First-principles data

DFT (r2SCAN) gives Sn on Si's site in Si2N2O [Cmc21] (charge 0) (remark: such values missed their lab check; the frozen core may make Si's shifts 10 to 20% too large) an initial-state Si 2p binding-energy shift from the perfect crystal (mean over 3 atoms 3.1 Å from the defect's centre, the lower in value of 2 sorts there) of -0.10 eV, an initial-state Si 2p binding-energy shift from the perfect crystal (mean over 2 atoms 3.1 Å from the defect's centre, the higher in value of 2 sorts there) of -0.05 eV, an initial-state Si 2p binding-energy shift from the perfect crystal (one atom 3.2 Å from the defect's centre, the lower in value of 2 sorts there) of -0.22 eV, an initial-state Si 2p binding-energy shift from the perfect crystal (one atom 3.2 Å from the defect's centre, the higher in value of 2 sorts there) of -0.05 eV and an initial-state Si 2p binding-energy shift from the perfect crystal (one atom 4.5 Å from the defect's centre) of 0.09 eV.
LAK + defect scattering theory gives the Ta_{W} defect in cubic W [Im-3m] (remark: spin-orbit coupling would change it) a residual resistivity in the dilute limit of 0.634 μΩ cm per at.%.
ωB97M-V//ωB97X-D3(BJ) predicts that O atom loss from gas-phase TeO2Cl⁻ to give TeOCl⁻ (remark: not checked against measurements; a ground state's spin is unsure) has a dissociation energy at 0 K of 4.51 eV.
r2SCAN+rVV10 gives wz-Al0.75Sc0.25N with a cation-site Y concentration of 8.33% ((0001) growth plane, -3% biaxial strain, disorder represented by a single quasi-random Al32Sc12Y4N48 supercell) an effective coordination number of Al of 4.0, a mean bond length of Al of 1.888 Å, an effective coordination number of Y of 4.0, a mean bond length of Y of 2.178 Å, an effective coordination number of Sc of 3.9 and a mean bond length of Sc of 2.060 Å.
r2SCAN+rVV10 predicts that the band of the symmetric C-H stretch of CH3 bonded to N (2 modes per cell) at the reacting site after the step O-H* + SiMe2(NMe2)2 → O-SiMe2(NMe2)* + HNMe2 on α-cristobalite SiO2(101) with a single-silanol density of 4.9 nm⁻² (simulation cell of 1.6 nm²) (remark: not checked against measurements; the product may have lower forms) has an infrared intensity (per cell, field normal to the surface) of 33 km/mol.
r2SCAN (VASP) gives cadmium replacing indium at the intrinsic stacking fault on the (111) plane in cubic InP [F-43m] (net charge -1, measured from its energy in the bulk on whichever side of the polar fault is lower in energy) (remark: not checked against measurements; uncertain by about 0.005 eV from the potential step across the fault) a site energy (0.4 Å from the fault's middle towards the cation face, in hexagonal stacking) of 0.023 eV, a site energy (3.0 Å from the fault's middle towards the anion face, in hexagonal stacking) of 0.003 eV, a site energy (3.9 Å from the fault's middle towards the cation face, in cubic stacking) of 0.037 eV and a site energy (10.7 Å from the fault's middle towards the cation face, in cubic stacking) of 0.032 eV.
BEEF-vdW on rescaled rev-vdW-DF2 geometries predicts that subsurface F_i beneath Ni/Si-terminated NiSi(111) (axes b < a < c, the most weakly bound atom of an adsorbed layer of 5.2 F atoms/nm² (4 per cell), with the others left on the surface, most stable site up to 2.15 Å deep) (remark: the same calculation in rev-vdW-DF2 missed its lab check on pure metals; metastable, as a structure with another adatom moved lies lower) has an energy relative to F on the surface of 3.95 eV.
rev-vdW-DF2 predicts that SiHF adsorbate on the silicon-terminated (112) face of tetragonal-phase MoSi2 (remark: this method missed its lab check) has a formation energy (against HF(g), SiH4(g) and H2(g)) of -1.69 eV.
RPBE//rev-vdW-DF2 predicts that bond scission in Co(CO)3(NO)* to give Co(CO)3* and NO* on Si-terminated CoSi2(111) with a pre-existing O adlayer of 2.7 atoms per nm² (A = 1.12 nm²) (remark: the surface itself rearranges; the clean surface's value is doubtful; DFT didn't follow the whole path) has an energy of the transition state less that on the clean surface, both relative to the gas of 0.30 eV.
rev-vdW-DF2 with HSE06 band edges gives a vanadium-for-La substitution in hexagonal La2O3 (using elemental reference phases for the atomic chemical potentials) (remark: not checked against measurements) a formation energy with Fermi level in mid gap of 3.02 eV and a most stable charge with Fermi level in mid gap of 2 e.
DFT (PBEsol) predicts that Gd–Si co-doped polar o-phase ZrO2 (Pca2_1) with Gd on 12.5% and Si on 6.25% of cation sites, compensated by vacancies on 3.12% of O sites (cell and ions relaxed to zero stress, single Zr26Gd4Si2O62 SQS cell) (remark: the polar phase is strongly distorted) has a mean static permittivity (at fixed strain) of 35.9, a static permittivity along the long axis a (at fixed strain) of 23.8, a static permittivity along b (at fixed strain) of 30.6 and a static permittivity along the polar axis c (at fixed strain) of 53.3.
r2SCAN+rVV10 gives the reaction MoCl5 → MoCl4* + Cl* at a full inhibitor layer of 1,2,4-triazole (bound by triazole + OH* → C2H2N3* + H2O; 2.7 per nm²) on amorphous Al2O3 with 7.2 OH/nm² (supercell area of 1.11 nm²) (remark: not checked against measurements; one patch of a glass that a learned potential made; the slab has a lower form) a reaction energy (from the separated reactants to the adsorbed products) of -1.70 eV.
r2SCAN + spin-orbit coupling gives C11b TaNi2 (structure optimized with r2SCAN) (remark: the lattice has imaginary phonons at 295 K in one or more functionals) a ballistic conductance per area (across the (001) plane) of 0.480 ×10¹⁵ S/m², a ballistic conductance per area (across the (100) plane) of 0.554 ×10¹⁵ S/m², a ballistic conductance per area (across the (110) plane) of 0.609 ×10¹⁵ S/m², a ballistic conductance per area (across the (101) plane) of 0.552 ×10¹⁵ S/m² and a ballistic conductance per area (across the (111) plane) of 0.601 ×10¹⁵ S/m².
r2SCAN + T-matrix and Boltzmann transport predicts that the Mo_{C} defect in 4H-SiC [P6_3mc] (4H polytype, C(h) site, neutral, Mo relaxed off-site into an interstitial-vacancy-like configuration, directionally averaged) (remark: this method missed its lab check) has a lattice thermal conductivity at 300 K (1e17 defects/cm³) of 425 W/(m K), a lattice thermal conductivity at 300 K (1e18 defects/cm³) of 398 W/(m K), a lattice thermal conductivity at 300 K (1e19 defects/cm³) of 288 W/(m K) and a lattice thermal conductivity at 300 K (1e20 defects/cm³) of 137 W/(m K).
DFT (r2SCAN) gives an O atom (bonded to 1 In and 2 Ga; 2.30 Å from the defect) at interstitial H (charge +1; as a hydroxyl; nearest metals Ga at 2.4 Å, Zn at 2.5 Å, Zn at 2.7 Å, Zn at 2.8 Å and Ga at 2.9 Å) in amorphous InGaZnO4 (remark: not checked against measurements; a learned potential made the glass; includes a lasting rearrangement of the glass; without the cell's charged background, about 0.2 eV higher per unit of positive charge; with the core hole its sign may differ) an initial-state O 1s binding-energy shift (relative to its element's mean in the defect-free film) of 0.13 eV and an initial-state O 1s binding-energy shift (relative to the same atom without the defect) of 0.00 eV.
transition-state theory on HSE06-D3(BJ)//r2SCAN+rVV10 predicts that the reaction O-H* + MoO2Cl2 → O-MoO2Cl* + HCl at a full inhibitor layer of butylphosphonic acid (bound by BuPO3H2 + OH* → PC4H10O3* + H2O; 4.7 per nm²), less one molecule per cell, on amorphous Ta2O5 with 4.7 OH/nm² (surface cell area 1.27 nm², p = 10 Pa) (remark: not checked against measurements; one patch of a glass that a learned potential made; the reference layer relaxed to a lower form; the slab has a lower form; with estimated vibrations) has a log10 of the net rate per site in s⁻¹, ignoring competing reactions (250 °C) of -7.0, a log10 of the net rate per site in s⁻¹, ignoring competing reactions (400 °C) of -5.6 and a log10 of the net rate per site in s⁻¹, ignoring competing reactions (550 °C) of -4.7.